Calculated properties

NpOSe [No. 129] was studied in LDA+U, where its largest spin moment on one atom equals 2.884 μB. double perovskite Sc₂MnNiO₆ was studied in r²SCAN+rVV10 (remark: not the ground state), where its largest spin moment on one atom equals 2.694 μB. Within DD-PBE0, silicon at the arsenic position in Rb₂SrCaAs₂ [No. 115] (1 out of 8) (remark: doubtful: differences from other cells or methods may come from unequal k-meshes, smearings or other settings) is found to have a largest spin moment on one atom of 0.476 μB. A neutral Al interstitial in Sr4MoAlO8 [Cmmm] (28-atom cell) was studied in LDA (remark: doubtful: differences from other cells or methods may come from unequal k-meshes, smearings or other settings), where its largest spin moment on one atom equals 1.807 μB. C substituting for N in ScInN2 [P-4m2] (1 in 16) was studied in r²SCAN (remark: doubtful), where its largest spin moment on one atom equals 0.599 μB. Within SOGGA11, a neutral vacant magnesium site (next to 3 S and 1 Se) in Mg₂Zn₃S₄Se [No. 8] (periodic cell with 30 atoms) is found to have a largest spin moment on one atom of 0.001 μB. a SrCrMn₂F₈(010) slab [No. 65] (11.1-Å-thick slab) was studied in r²SCAN (remark: not the ground state), where its largest spin moment on one atom equals 4.428 μB. AgTl₂CrCl₆ [No. 12] was studied in r²SCAN, where its largest spin moment on one atom equals 2.840 μB.